Simulation summary

Ga2 Pt3 Sr1 in P6/mmm, hexagonal, neutral strontium antisite on the gallium site (Sr_Ga), 36-site supercell, all Δμ = 0 relative to the elemental phases / DFT (r2SCAN) / formation energy E_f: 2.85 eV
D019 Mg3Y in P63/mmc, neutral H interstitial, 24-atom cell, Mg-rich / MACE-MPA-0 (machine-learned potential) / formation energy E_f: -0.47 eV
Ge3 Ta3 Ti2 in P6₃/mcm, hexagonal, neutral titanium antisite on the tantalum site (Ti_Ta), 32-site supercell, all Δμ = 0 relative to the elemental phases / LAK (remark: doubtful: it includes the strain energy of another functional's geometry) / formation energy E_f: -0.76 eV
Pt2PdSi4 in R-3m, neutral Si interstitial, 28-atom cell, from the pure elements / SOGGA (remark: doubtful: it includes the strain energy of another functional's geometry) / formation energy E_f: 0.39 eV
B2 Ge1 Mn5 in Fmmm, orthorhombic, neutral boron antisite on the germanium site (B_Ge), 32-site supercell, all Δμ = 0 relative to the elemental phases / MACE-MPA-0 (machine-learned potential) / formation energy E_f: -0.37 eV
In1 Mn4 Nb1 in F4̄3m, cubic, neutral indium antisite on the niobium site (In_Nb), 24-site supercell, all Δμ = 0 relative to the elemental phases / DFT (r2SCAN) / formation energy E_f: 0.27 eV
Al1 Cu1 Rh14 in P4/mmm, tetragonal, neutral vacant rhodium site (Va_Rh) (site 2 of 5), 32-site supercell, all Δμ = 0 relative to the elemental phases / DFT (r2SCAN) / formation energy E_f: 2.10 eV
Rh1 Sc2 Zn1 in Fm3̄m, cubic, neutral scandium antisite on the zinc site (Sc_Zn), 32-site supercell, all Δμ = 0 relative to the elemental phases / PET-OMAD-S (machine-learned potential) / formation energy E_f: 1.46 eV
Cu9 In2 Mg1 in C2/m, monoclinic, neutral carbon interstitial defect (Cᵢ), 36-site supercell, all Δμ = 0 relative to the elemental phases / PET-OMAD-S (machine-learned potential) / formation energy E_f: 2.31 eV
Pd1 Ru1 Si2 Y1 in I4̄m2, tetragonal, neutral yttrium antisite on the ruthenium site (Y_Ru), 25-site supercell, all Δμ = 0 relative to the elemental phases / hybrid DFT (HSE06) (remark: doubtful: it includes the strain energy of another functional's geometry) / formation energy E_f: 1.81 eV
Mg2Ge3O8 in P63mc, neutral Mg vacancy (6-fold site), 26-atom cell, from the pure elements / DFT (PBEsol) / formation energy E_f: 9.35 eV
Cu1 Gd2 O4 in Cmce, orthorhombic, neutral gadolinium antisite on the copper site (Gd_Cu), 28-site supercell, all Δμ = 0 relative to the elemental phases / PET-OMat-S (machine-learned potential) / formation energy E_f: -4.26 eV
Fe2 Pd1 in Fd3̄m, cubic, neutral palladium antisite on the iron site (Pd_Fe), palladium-rich, 24 atoms/cell / rMS-RPBEl (remark: doubtful: it includes the strain energy of another functional's geometry) / formation energy E_f: 0.15 eV
As2 Ga2 In5 P5 in Imm2, orthorhombic, neutral vacant indium site (Va_In) (site 3 of 5), 28-site supercell, all Δμ = 0 relative to the elemental phases / optPBE-vdW (remark: doubtful: it includes the strain energy of another functional's geometry) / formation energy E_f: 2.54 eV
Ge11 Sn1 in P4̄m2, tetragonal, neutral vacant germanium site (Va_Ge) (site 4 of 6), germanium-rich, 24 atoms/cell / vdW-DF2 (remark: doubtful: it includes the strain energy of another functional's geometry) / formation energy E_f: 1.19 eV
Ni1 O4 Te1 in Imma, orthorhombic, neutral lithium interstitial defect (Liᵢ), 24-site supercell, all Δμ = 0 relative to the elemental phases / DFT (r2SCAN) (remark: not the ground state) / formation energy E_f: -2.91 eV
Al9 Ba1 Pd2 in P6/mmm, hexagonal, neutral aluminum antisite on the palladium site (Al_Pd), 24-site supercell, all Δμ = 0 relative to the elemental phases / DFT (r2SCAN) / formation energy E_f: 3.51 eV
C1 Hf2 N3 Nb2 in P4/mmm, tetragonal, neutral vacant nitrogen site (Va_N) (next to 4 Hf and 2 Nb), 32-site supercell, all Δμ = 0 relative to the elemental phases / DFT (PBEsol) / formation energy E_f: 2.82 eV
Mo7 Ti1 in P4/mmm, tetragonal, neutral molybdenum antisite on the titanium site (Mo_Ti), titanium-rich, 32 atoms/cell / DFT (r2SCAN) / formation energy E_f: 0.65 eV
ordered Mg₀.₃₇₅Cd₀.₆₂₅Te in Pm, monoclinic, neutral vacant magnesium site (Va_Mg) (site 3 of 3), 32-site supercell, all Δμ = 0 relative to the elemental phases / DFT (r2SCAN) / formation energy E_f: 4.13 eV
Al2 Au4 Mn1 in I4/mmm, tetragonal, neutral vacant manganese site (Va_Mn), 28-site supercell, all Δμ = 0 relative to the elemental phases / N12 (remark: doubtful: it includes the strain energy of another functional's geometry) / formation energy E_f: 0.75 eV
Mo6 Ta1 V1 in P4/mmm, tetragonal, neutral vanadium antisite on the molybdenum site (site 1 of 3), 32-site supercell, all Δμ = 0 relative to the elemental phases / PET-MAD-S 1.6 (machine-learned potential) / formation energy E_f: -0.08 eV
Br3 Rb1 V1 in P6₃/mmc, hexagonal, neutral vacant rubidium site (Va_Rb), 30-site supercell, all Δμ = 0 relative to the elemental phases / DFT (PBEsol) / formation energy E_f: 1.65 eV
Cd2 Hg1 Se6 Zn3 in P3m1, trigonal, neutral oxygen interstitial defect (Oᵢ), 36-site supercell, all Δμ = 0 relative to the elemental phases / r2SCAN+rVV10 (remark: doubtful: it includes the strain energy of another functional's geometry) / formation energy E_f: -0.30 eV